Simulation summary

1. gas-phase dissociative ionization e⁻ + HNsBu2 → CH3CH2CHNHCH(CH3)CH2CH3⁺ + CH3 + 2 e⁻, parent molecule: di-sec-butylamine: ωB97M-V//ωB97X-D3(BJ) thermochemical threshold at 0 K 8.35 eV
2. isolated neutral Cl–Ba atom pair, lowest state found, E(AB) − E(A) − E(B): scalar-relativistic MP2 (remark: not checked against measurements) pair potential V(r) at r = 0.4 Å 3038.3 eV, pair potential V(r) at r = 0.45 Å 2214.2 eV, pair potential V(r) at r = 0.5 Å 1662.0 eV, pair potential V(r) at r = 0.6 Å 965.3 eV, pair potential V(r) at r = 0.7 Å 585.2 eV, pair potential V(r) at r = 0.8 Å 381.2 eV
3. gas-phase reaction SiH2(NEt2)2 → Si(NEt2)2 + H2: PBE0-D3(BJ) ΔH_rxn at 298 K 146.6 kJ mol⁻¹, reaction entropy change at 298 K, 1 bar 109 J/(mol K)
4. gaseous MnO3Cl, name: chlorotrioxomanganese: binary-encounter-Bethe (BEB) theory on Hartree-Fock orbitals with an ωB97M-V threshold (remark: not checked against measurements; its ionization threshold is unsure; Hartree-Fock's electronic state may differ from DFT's) total electron-impact ionization cross section Q_ion(15 eV) 0.480 Å², total electron-impact ionization cross section Q_ion(20 eV) 1.99 Å², total electron-impact ionization cross section Q_ion(30 eV) 4.81 Å², total electron-impact ionization cross section Q_ion(50 eV) 7.64 Å², total electron-impact ionization cross section Q_ion(70 eV) 8.64 Å², total electron-impact ionization cross section Q_ion(100 eV) 8.94 Å²
5. pristine Cu(111), Si atom (bonded to 2 H and 2 Cl, and to 2 Cu of the surface) of intact adsorbed SiH2Cl2, surface coverage 1.14 nm⁻²: r²SCAN on r²SCAN+rVV10 geometries atoms-in-molecules (AIM) charge on Si in the ground state 2.22 e, net Bader charge of the core-ionized silicon atom, core-hole charge included 1.16 e, increase in the adsorbate's Bader electron population with the core hole (an overestimate of the charge transfer) 1.03
6. ZrTiAs (I4/mmm), r2SCAN structure: LAK (ρ₀λ)_a, constant mean free path 13.3 ×10⁻¹⁶ Ω m², ρλ along the c axis at constant λ 55.9 ×10⁻¹⁶ Ω m², product of bulk resistivity and electron mean free path ρ0λ (constant λ, conductivity averaged over directions) 17.8 ×10⁻¹⁶ Ω m²
7. F on O's site in amorphous InGaZnO4, at an O site originally bonded to Ga at 1.83 Å, In at 2.11 Å, In at 2.18 Å, In at 2.27 Å: HSE06 (relaxed in HSE06) (remark: a learned potential made the glass; not checked against measurements; one site in one model; includes a lasting rearrangement of the glass) transition level (+/-) below Ec -0.79 eV
8. oxidation of the Si-Si bond in the silicon cluster model Si(SiH3)2(OH)-SiH3 by aqueous H2O2/HCl, 3 further explicit waters, etchant at 1 mol/L, its parts already together, an alternative to the lowest path found, one-step oxidation: r²SCAN-D4/SMD//B3LYP-D4 (remark: this method missed its lab check) Gibbs energy of activation at 25 °C taken as the largest increase from the reactants or any preceding minimum 70.0 kJ mol⁻¹